Simulation summary

monoclinic Ru3IrO8 (C2/m) / revTPSS / electronic density of states near the Fermi level (within about 0.4 eV) 0.506 states/eV per atom
orthorhombic ScHfMo2Ga2 (Amm2), +1.5% uniaxial deformation along [010] / PBE (remark: doubtful: the average over energy may be far from the value at the Fermi level itself, and can even change the other way) / electronic density of states near the Fermi level (within about 0.4 eV) 0.711 states/eV per atom
triclinic Si6C4SnGe (P1), +1% equibiaxial strain in (001) / optB88-vdW / electronic density of states near the Fermi level (within about 0.4 eV) 0.206 states/eV per atom
orthorhombic TiNiAl (Amm2) / PBE / electronic density of states near the Fermi level (within about 0.4 eV) 0.900 states/eV per atom / spin polarization P close to the Fermi level 11.60 % / highest spin magnetic moment among all atomic sites 0.725 μB